Simulation summary

HSE06 run on Mg2Cr2O7(110) surface (C2/m, no. 12), 9.9 Å thin film finished: CBM depth below vacuum = 4.20 eV
r²SCAN run on TaWRu6 (P4/mmm, no. 123) finished: density of states N(E) averaged over approximately EF ± 0.4 eV = 0.976 states/eV per atom
r2SCAN+SOC run on SrGaSi (P-6m2, no. 187), In atom occupying a Ga lattice site, site fraction 1/8 (remark: doubtful: it includes the strain energy of another functional's geometry) finished: substitutional energy = 0.54 eV
HSE06 run on YbPdZn, (001) film, about 8 Å thick, with Y for the outermost Yb finished: work function Φ = 3.03 eV